## triclinic K₂Cu₃Ge₅O₁₄ (P1̄, triclinic)
r²SCAN shifted to the HSE06 gap results
index of refraction at 18° to the b-axis for a wavelength of 589 nm: 1.70
index of refraction at 37° to the a-axis for a wavelength of 589 nm: 1.81
n at 589 nm along the indicatrix axis 43° from the crystallographic c axis: 1.83

## B4 MgSe
r²SCAN+rVV10 shifted to the HSE06 gap results
index of refraction at 589 nm for light polarized perpendicular to the c-axis: 2.16
RI at 589 nm (along c): 2.18
measured: MgSe (phase not stated): refractive index 2.44 (at 589 nm)

## orthorhombic BeAsH (Pmc2₁, orthorhombic)
r²SCAN shifted to the HSE06 gap results
n_a(589 nm): 2.74
n_b(589 nm): 2.84
RI at 589 nm (along c): 3.17

## hexagonal LiTl₃Mo₂O₈ (P6₃mc, hexagonal)
r²SCAN shifted to the HSE06 gap results
index of refraction at 589 nm for light polarized perpendicular to the c-axis: 2.15
RI at 589 nm (along c): 2.16

## YMn2AlO2(BO3)2 (Pc)
r²SCAN+U shifted to the HSE06 gap results
index of refraction at 4° to the a-axis for a wavelength of 589 nm: 1.78
n(589 nm) nearly ⊥ ab: 1.81
n_b(589 nm): 1.83

## monoclinic C₃H₁₂BN (P2₁/c, monoclinic)
r²SCAN+rVV10 shifted to the HSE06 gap results
refractive index n for 589 nm light polarised nearly normal to the b–c plane: 1.53
n_b(589 nm): 1.55
n at 589 nm along the indicatrix axis 5° from the crystallographic c axis: 1.56

## Na3Dy3PaS8 (R-3m)
r²SCAN shifted to the HSE06 gap results
index of refraction at 589 nm for light polarized perpendicular to the c-axis: 2.23
RI at 589 nm (along c): 2.11

## monoclinic InGeF₃ (Cm, monoclinic)
r²SCAN+rVV10 shifted to the HSE06 gap results
n_b(589 nm): 1.86
index of refraction at 27° to the a-axis for a wavelength of 589 nm: 1.91
n at 589 nm along the indicatrix axis 24° from the crystallographic c axis: 1.97

## triclinic Hf₁₅SiO₃₂ (P1, triclinic)
r²SCAN shifted to the HSE06 gap results
index of refraction at 37° to the b-axis for a wavelength of 589 nm: 2.04
n at 589 nm along the indicatrix axis 5° from the crystallographic c axis: 2.09
index of refraction at 39° to the a-axis for a wavelength of 589 nm: 2.10

## monoclinic SnGeCl₄ (C2/m, monoclinic)
r²SCAN+rVV10 shifted to the HSE06 gap results
RI (589 nm, ⊥ bc plane): 2.19
n_b(589 nm): 2.30
RI at 589 nm (along c): 2.31

## trigonal Tl₂MnTeO₆ (P3̄1c, trigonal)
r²SCAN+U+rVV10 shifted to the HSE06 gap results
index of refraction at 589 nm for light polarized perpendicular to the c-axis: 2.51
RI at 589 nm (along c): 2.38

## tetragonal Rb₂NpO₄ (I4/mmm, tetragonal)
r²SCAN shifted to the HSE06 gap results
index of refraction at 589 nm for light polarized perpendicular to the c-axis: 1.95
RI at 589 nm (along c): 1.93